Computed values

[optB86b-vdW on r²SCAN geometries] cubic nickel disilicide (NiSi₂) (space group Fm-3m), Ti in solid solution, chemical potentials bounded by the elemental phases or spontaneous vacancy formation, competing compounds not considered (remark: the same calculation in r2SCAN missed its lab check; this route is in doubt): equilibrium activation energy for diffusion by the Ni vacancy mechanism, relative to its most stable site (Ni-rich limit) = 6.32 eV, activation energy for Ni-vacancy-mediated diffusion at equilibrium under Si-rich conditions, referenced to the most stable site = 3.90 eV
[rev-vdW-DF2 on r²SCAN+rVV10 geometries] glassy Zr₂Al₂O₇, one H2 molecule, most stable site in a single supercell, center 1.21 Å from the nearest unperturbed host atom, shortest guest–host distance d(H–Al) = 2.09 Å (remark: not checked against measurements; a learned potential made the glass; bonds of the glass change; for the intact gas, which may also react with the glass): ΔE_sol (free gas → dissolved state, negative if exothermic) = 0.67 eV
[LDA on r²SCAN+rVV10 geometries] a free-standing (001) film of 6 cation layers cut from monoclinic (P21/c) Hf0.5Zr0.5O2, Hf and Zr in alternate planes, 2×1 cell, bare, doped with 2 Sc for Hf and 1 O vacancy per 53 Å² cell, dopants in the outermost cation layer at the face with the lower vacuum level before doping (remark: not checked against measurements): solution energy of Sc taking up bixbyite Sc₂O₃ and giving off monoclinic HfO₂ = -0.291 eV per Sc, ΔE_vac(doped) − ΔE_vac(undoped), both taken as the originally higher-E_vac face minus the originally lower one = 0.23 eV
[r²SCAN on HSE06 geometries] cubic boron nitride (BN) (space group F-43m), Ni on the B site (Ni_B), charge 0, spin 3/2, about Td symmetry, nucleus: B with 4 N at 1.56 Å, 3.61 Å from the atom with the most spin, mean of 6 alike (remark: in a test radical the isotropic part was over 25% off the all-electron value): ¹¹B Fermi contact term A_iso = -0.21 MHz, b(¹¹B) (A∥ = a + 2b) = 0.46 MHz
[HSE06+D3(BJ)//r²SCAN+rVV10] a 6-atom Sb cluster on monolayer 1T-PtSe2, lowest form found, unreacted with the surface (remark: the same calculation in r2SCAN+rVV10 missed its lab check; the intact adatom is only metastable): energy released per atom when isolated adatoms aggregate into the cluster (positive if exothermic) = 1.79 eV
[r²SCAN+rVV10] otherwise clean AlSb(110), reaction H* + H* → H2(g) (recombinative desorption) at two bonded surface atoms (Al-H and Sb-H), 1.61 nm² cell: d(H–H) at the TS (bond formed) = 1.27 angstrom, TS bond length of the Al–H bond that is cleaved = 1.66 angstrom, TS bond length of the Sb–H bond that is cleaved = 1.96 angstrom, lower bound on the size of the imaginary frequency along the reaction coordinate at the TS = 904 cm⁻¹
[HISS] beta-gallia (space group C2/m), S on the O site (S_O), 3-fold Ga-coordinated O site, mean distance 1.91 Å, total magnetic moment 0 μB for q = +4 and 1 μB for q = +3, metastable configuration for q = +4 (remark: it has rearranged away from the named sites; the same atoms are lower as another defect; a lower electronic state was found; one charge is never the lowest (negative U); one vibration describes it poorly; such values missed their lab check): HR factor, q = +4, starting at the q = +3 geometry = 51, effective harmonic phonon energy of the q = +4 potential energy curve in the +4/+3 configuration coordinate diagram = 72 meV, effective harmonic phonon energy of the q = +3 potential energy curve in the +4/+3 configuration coordinate diagram = 32 meV
[r²SCAN molecular dynamics] cubic gallium(III) phosphide (GaP) (space group F-43m), primary Ga recoil, 144-atom simulation box at 0 K, 4 bonded P neighbours, impulse along [1 1 0.17] at 28° to the direction towards one of them, Ga atom 3.8 Å forward along the recoil axis and 0.5 Å off it: greatest distance of the primary recoil atom from its original site for an initial kinetic energy of 20.6 eV = 2.95 angstrom, greatest distance of the primary recoil atom from its original site for an initial kinetic energy of 24.8 eV = 3.39 angstrom, greatest distance of the primary recoil atom from its original site for an initial kinetic energy of 29.7 eV = 3.95 angstrom, greatest distance of the primary recoil atom from its original site for an initial kinetic energy of 32.6 eV = 4.34 angstrom, greatest distance of the primary recoil atom from its original site for an initial kinetic energy of 35.7 eV = 4.58 angstrom
[RPBE//r²SCAN+rVV10] amorphous SiO2 with 1.4 free OH per nm², reaction Si* + 2 BF3(g) → [2 B in Si's place, with 2 F adsorbed]* + SiF4(g) at a top Si atom (originally bonded to 4 O), 1.45 nm² cell (remark: not checked against measurements; a state may be metastable; one patch of a glass that a learned potential made; the site is in a strained three-membered ring; the surface is metastable, as it has a lower form): reaction energy of the conversion = -1.76 eV
[PBEsol on HSE06 geometries] HfZrO4 (space group Pc), Al on Hf's site next to F on O's site, polar orthorhombic phase, Hf and Zr in alternate (001) planes, charge -1, spin 1/2, on the O site with 2 Hf and 1 Zr at a mean 2.11 Å, about C1 symmetry, nucleus: O with 2 Zr at 2.13 to 2.18 Å and 2 Hf at 2.13 to 2.29 Å, 2.18 Å from the atom with the most spin: ¹⁷O A_iso = -5.71 MHz, ¹⁷O anisotropic HFCC A_aniso (A∥ = A_iso + 2A_aniso) = -4.70 MHz, nuclear quadrupole coupling constant of ¹⁷O = 0.97 MHz, site spin magnetisation (Voronoi-cell integration) = 0.064 electrons
[harmonic transition-state theory on r²SCAN+rVV10//rev-vdW-DF2] the reaction SiH2I2* → SiHI2* + H* on Ni-terminated δ-Ni2Si(100) (axes b < a < c) precovered with 5.7 Cl per nm², 1.05 nm² cell (remark: the same calculation in rev-vdW-DF2 missed its lab check on clean surfaces' barriers; an adsorbed state may be short-lived; it may split as it lands): log10 of the forward rate coefficient in s⁻¹ at 200 °C = 12.9, log10 of the forward rate coefficient in s⁻¹ at 300 °C = 12.9, log10 of the forward rate coefficient in s⁻¹ at 400 °C = 12.9
[transition-state theory on r²SCAN+rVV10] amorphous GeS2, reaction S-S + H2 → S-H + H-S of one molecule with one S-S bond, at one 2.05 Å bond picked for a low transition state and as typical, with the attacked S bonded to 1 S and 1 Ge, and the leaving S to 1 S and 1 Ge at an angle of 100° to the bond (remark: not checked against measurements; a learned potential made the glass; other bonds change too; may be several orders of magnitude too high; includes a lasting rearrangement of the glass; no tunnelling or back reaction): log10 of the number of reactions per bond per second at 25 °C when equilibrated with the gas at 1 bar = -29.5